First-principles data

NiFeB₂ (Pmn2₁) by DFT-PBEsol => longest distance from Ni to its first shell of neighbours 2.172 Å